Computed values

## Y3MnAlS7 [P63]
DFT (r2SCAN) results
⟨μ_spin(Mn)⟩ including induced moments: 4.91 Bohr magnetons

## Al2VCl8 [C2/c]
r²SCAN+U+rVV10 results
⟨μ_spin(V)⟩ including induced moments: 3 Bohr magnetons

## MgZr2Co2 [P4/mbm]
DFT (r2SCAN) results
remark: With all its spins parallel, the crystal lies 36 meV per spin above this order in r2SCAN, which is far more than in the model. So its spins don't follow the model, and none of these values can be relied on
⟨μ_spin(Co)⟩ including induced moments: 1.32 Bohr magnetons

## rhombohedral Ta2Cr3Co [R-3m]
DFT (r2SCAN) results
⟨μ_spin(Cr)⟩ including induced moments: 0.50 Bohr magnetons
⟨μ_spin(Co)⟩ including induced moments: 1.89 Bohr magnetons

## orthorhombic Sr2YMn2AlO7 [Ima2]
DFT (r2SCAN) results
⟨μ_spin(Mn)⟩ including induced moments: 4.86 Bohr magnetons

## Nb2CoAl3 [P63/mmc]
DFT (r2SCAN) results
⟨μ_spin(Co)⟩ including induced moments: 1.13 Bohr magnetons

## triclinic ferrous dithionate [P-1]
r²SCAN+U results
⟨μ_spin(Fe)⟩ including induced moments: 4 Bohr magnetons

## cubic CuFeCr4Se4S4 [F-43m]
DFT (r2SCAN) results
⟨μ_spin(Fe)⟩ including induced moments: 4.35 Bohr magnetons
⟨μ_spin(Cr)⟩ including induced moments: 2.84 Bohr magnetons

## orthorhombic VAl [Cmmm]
DFT (r2SCAN) results
remark: With all its spins parallel, the crystal lies 58 meV per spin above this order in r2SCAN, which is far less than in the model. So its spins don't follow the model, and none of these values can be relied on
⟨μ_spin(V)⟩ including induced moments: 1.6 Bohr magnetons

## Rb4VBr6 [R-3c]
r²SCAN+U+rVV10 results
⟨μ_spin(V)⟩ including induced moments: 3 Bohr magnetons

## triclinic GdVO3 [P-1]
r²SCAN+U results
⟨μ_spin(Gd)⟩ including induced moments: 7 Bohr magnetons
⟨μ_spin(V)⟩ including induced moments: 2 Bohr magnetons

## rhombohedral KOs(PO4)2 [R-3]
DFT (r2SCAN) results
⟨μ_spin(Os)⟩ including induced moments: 3 Bohr magnetons

## FeIn2O4 [I41/amd]
r²SCAN+U results
⟨μ_spin(Fe)⟩ including induced moments: 4 Bohr magnetons

## tetragonal NaFeF6 [P4_2nm]
r²SCAN+U results
⟨μ_spin(Fe)⟩ including induced moments: 3 Bohr magnetons

## tetragonal V6FeCo [P4/mmm]
DFT (r2SCAN) results
⟨μ_spin(Fe)⟩ including induced moments: 1.56 Bohr magnetons
⟨μ_spin(Co)⟩ including induced moments: 0.49 Bohr magnetons

## triclinic Co(PF6)2 [P-1]
r²SCAN+U+rVV10 results
⟨μ_spin(Co)⟩ including induced moments: 3 Bohr magnetons

## BaCaMnS3 [Pnma]
DFT (r2SCAN) results
⟨μ_spin(Mn)⟩ including induced moments: 4.89 Bohr magnetons

## Rb3Fe2Se4 [Pnma]
DFT (r2SCAN) results
⟨μ_spin(Fe)⟩ including induced moments: 4.29 Bohr magnetons

## FeF3 [Fd-3m]
r²SCAN+U results
⟨μ_spin(Fe)⟩ including induced moments: 5 Bohr magnetons

## triclinic BaAg(SeO4)2 [P-1]
DFT (r2SCAN) results
⟨μ_spin(Ag)⟩ including induced moments: 1 Bohr magnetons

## NaLiMnCl6 [P312]
r²SCAN+U results
⟨μ_spin(Mn)⟩ including induced moments: 3 Bohr magnetons

## cubic LiEu2(CN2)I3 [Fd-3m]
r²SCAN+U results
⟨μ_spin(Eu)⟩ including induced moments: 6.98 Bohr magnetons

## orthorhombic MgFeTi4O10 [Amm2]
r²SCAN+U results
⟨μ_spin(Fe)⟩ including induced moments: 4 Bohr magnetons

## tetragonal Ti2AuGa [P4/mmm]
DFT (r2SCAN) results
⟨μ_spin(Ti)⟩ including induced moments: 0.85 Bohr magnetons